DFT results

When B2 TiRu is calculated with GGA-PBEsol, the density of electronic states g(E) within roughly 0.2 eV on either side of the Fermi level is 0.244 states/eV per atom and the avg. Fermi velocity v_F is 7.504 10⁵ m/s.

We ran GGA-PBE on AlCoAg2 in Fm-3m and found that its net magnetic moment μ is 0.34 μB per atom.